At the DFT (r2SCAN) level, rhombohedral In4GaAs3P2 (space group R3m, rhombohedral) (at 3 GPa) shows a min. optical phonon freq. at Γ (imag. as negative) of 33.05 cm^-1. At the rev-vdW-DF2 level, tetragonal gold copper indium telluride (AuCuIn2Te4) (space group I-42m, tetragonal) shows a min. optical phonon freq. at Γ (imag. as negative) of -39.67 cm^-1. According to DFT (r2SCAN), orthorhombic W-Co-Al compound W2Co3Al (space group Cmmm, orthorhombic) (remark: doubtful: a missing or small moment may come from starting with too little spin, or none) has a min. optical phonon freq. at Γ (imag. as negative) of 65.34 cm^-1. According to MACE-MPA-0+D3(BJ) (machine-learned potential), Ba2In2O5 (space group P21/c) (on the lattice of Ba2Bi2O5) has a min. optical phonon freq. at Γ (imag. as negative) of -94.31 cm^-1. According to DFT (PBEsol), trigonal lutetium zirconium nitride (Lu3Zr2N4) (space group P-3m1, trigonal) has a min. optical phonon freq. at Γ (imag. as negative) of 53.16 cm^-1, an ab-plane electron-phonon resistivity at 300 K of 39.33 μΩ cm, a phonon-limited electrical resistivity ρ_c at 300 K of 72.81 μΩ cm, a λ_e-ph of 0.421 and a mean free path l_e of conduction electrons at 300 K of 4.527 nm. According to DFT (PBEsol), orthorhombic AlAgSeTe (space group I212121, orthorhombic) has a min. optical phonon freq. at Γ (imag. as negative) of 24.41 cm^-1. At the DFT (r2SCAN) level, rhombohedral indium gallium aluminum phosphide (InGa2Al2P5) (space group R3m, rhombohedral) shows a min. optical phonon freq. at Γ (imag. as negative) of 50.63 cm^-1, a mean phonon thermal conductivity κ_ph at a temperature of 300 K of 35.13 W/(m K), a lattice thermal conductivity perpendicular to the c axis at 300 K of 43.67 W/(m K) and an orientation-averaged phonon thermal conductivity at 300 K for isotopically pure material of 36.00 W/(m K). According to SevenNet-0 (machine-learned potential), monoclinic Ta4CO (space group C2/m, monoclinic) (on the lattice of Ta4CN) has a min. optical phonon freq. at Γ (imag. as negative) of 84.96 cm^-1. According to EAM (force field), orthorhombic Ta-Mo compound TaMo5 (space group Cmmm, orthorhombic) (+1% biaxial strain in the (001) plane) has a min. optical phonon freq. at Γ (imag. as negative) of 140.1 cm^-1. At the PET-MAD-S 1.6 (machine-learned potential) level, rhombohedral tantalum vanadium carbide (Ta2V2C3) (space group R3m, rhombohedral) shows a min. optical phonon freq. at Γ (imag. as negative) of 112.3 cm^-1. At the rVV10 level, trigonal Sn3S5Se (space group P3m1, trigonal) (on the lattice of V3S5Se) shows a min. optical phonon freq. at Γ (imag. as negative) of 25.38 cm^-1. At the PBE0 level, BaCa2SeO6 (space group R-3) (+1% biaxial strain in the (0001) plane) shows a min. optical phonon freq. at Γ (imag. as negative) of 91.86 cm^-1. According to DFT (PBEsol), trigonal B4NP2Sb (space group P3m1, trigonal) has a min. optical phonon freq. at Γ (imag. as negative) of -56.46 cm^-1. At the DFT (r2SCAN) level, rhombohedral lithium silver chloride (Li3AgCl4) (space group R3m, rhombohedral) (-1% biaxial strain in the (0001) plane) shows a min. optical phonon freq. at Γ (imag. as negative) of 20.49 cm^-1, a mean clamped-ion dielectric constant of 2.685, a zero-frequency electronic refractive index (directional average) of 1.639 and a double refraction (n_e − n_o) of 0.005. According to DFT (PBEsol), CaPtSiGe2 (space group I4mm) (+2.4% biaxial strain in the (110) plane) has a min. optical phonon freq. at Γ (imag. as negative) of 93.80 cm^-1. According to PET-OMAD-S+D3(BJ) (machine-learned potential), tetragonal GaCu2BS4 (space group I-4, tetragonal) has a min. optical phonon freq. at Γ (imag. as negative) of 82.88 cm^-1. At the r2SCAN+D3(BJ) level, monoclinic Pt2ZrS2Se4 (space group C2/m, monoclinic) shows a min. optical phonon freq. at Γ (imag. as negative) of -60.13 cm^-1. At the hybrid DFT (HSE06) level, RbLiZnF6 (space group P312) (+1.5% uniaxial strain along [0001]) shows a min. optical phonon freq. at Γ (imag. as negative) of -440.6 cm^-1. At the B3LYP+SOC level, tetragonal silver tetraiodocadmate (space group I-42m, tetragonal) shows a min. optical phonon freq. at Γ (imag. as negative) of 29.13 cm^-1. According to HSE06+D3(BJ), trigonal Sn2TiS3Se3 (space group P3m1, trigonal) (on the lattice of ZrSn2S3Se3) has a min. optical phonon freq. at Γ (imag. as negative) of 23.30 cm^-1. At the SevenNet-l3i5 (machine-learned potential) level, tetragonal NiYSiN (space group P4/nmm, tetragonal) shows a min. optical phonon freq. at Γ (imag. as negative) of 94.87 cm^-1. At the SevenNet-0 (machine-learned potential) level, trigonal In3N2P (space group P3m1, trigonal) (+3% uniaxial strain along [11-20], other dimensions held) shows a min. optical phonon freq. at Γ (imag. as negative) of 23.47 cm^-1. According to DFT (r2SCAN), LiHgBiF6 (space group P3) (+1% uniaxial strain along [0001]) has a min. optical phonon freq. at Γ (imag. as negative) of 45.23 cm^-1, a mean clamped-ion dielectric constant of 3.195, a zero-frequency electronic refractive index (directional average) of 1.788 and a double refraction (n_e − n_o) of 0.039. According to DFT (r2SCAN), cubic Mg-Ag-Sn compound MgAg4Sn (space group F-43m, cubic) has a min. optical phonon freq. at Γ (imag. as negative) of -47.39 cm^-1.